crystal; space group; case; method; remark; result
tetragonal Ir4Nb3Zn(110) surface; P4/mmm, no. 123; 8.1 Å slab; PBEsol; -; work function 4.7 eV
monoclinic CrRh2Te4(110) surface; C2/m, no. 12; 7.5 Å slab; HSE06; doubtful: it includes the strain energy of another functional's geometry; surface energy 0.7 J/m²
cubic Al2NTi6; Fm-3m, no. 225; neutral vacant titanium site, simulation box of 36 atoms; PBEsol; -; density of states within about 0.4 eV of the Fermi level 1.024 states/eV per atom
monoclinic ordered Hg0.4Zn0.6Te(010) surface; Cm, no. 8; 6.6 Å slab; HSE06; -; computed smallest direct gap 2.013 eV
orthorhombic Al2Ga3In3N8; C222, no. 21; -; HSE06; -; "computed widest gap near the Fermi level 2.189 eV; computed gap between filled and empty levels 2.189 eV"
orthorhombic Ca2O4V(010) surface; Pbam, no. 55; 9.2 Å slab; PBEsol; -; electron affinity 1.9 eV
tetragonal CuMo(110) surface; P4/mmm, no. 123; 5.4 Å slab; r2SCAN; -; density of states within about 0.2 eV of the Fermi level 1.383 states/eV per atom
L10 AuCu; P4/mmm; Ca substituting for Cu, 1 in 16; HSE06; -; substitution energy -0.5 eV
CaY2Au2ZnIn3; Imm2; -; PET-MAD-S 1.6 (machine-learned potential); -; "shear modulus (Hill average) 26.59 GPa; Young's modulus (Hill average) 70.62 GPa; highest zone-centre vibration of the computed cell 192.7 cm⁻¹; Poisson's ratio (Hill average) 0.328; longitudinal speed of sound in a polycrystal 3.542 km/s; transverse speed of sound in a polycrystal 1.792 km/s"
monoclinic Ge2NiPd(010) surface; P21/m, no. 11; 7.0 Å slab; LDA; -; density of states within about 0.2 eV of the Fermi level 0.444 states/eV per atom
monoclinic As2CsCu2Rb3; Pm, no. 6; neutral arsenic on the copper site, simulation box of 32 atoms; PBEsol; -; "computed widest gap near the Fermi level 0.646 eV; computed gap between filled and empty levels 0.646 eV"
orthorhombic GaN3Sc2; Imm2, no. 44; -; SOGGA11; -; computed band gap 2.8 eV
Pt3Pd13; Amm2; neutral Pd vacancy (site 4 of 7), 32-atom cell; HSE06; -; density of states within about 0.4 eV of the Fermi level 1.217 states/eV per atom
tetragonal Co2NiPt; P4/mmm, no. 123; neutral carbon interstitial, simulation box of 32 atoms; PBEsol; -; largest shift of a host atom 0.080 Å
orthorhombic AsNiTi(100) surface; Pnma, no. 62; 12.3 Å slab; r2SCAN; -; surface energy 1.9 J/m²
triclinic Ba2LaO6Ru; P-1, no. 2; cobalt at the ruthenium position, 1/4 substitution; HSE06; "not the ground state; doubtful"; computed widest gap near the Fermi level 1.571 eV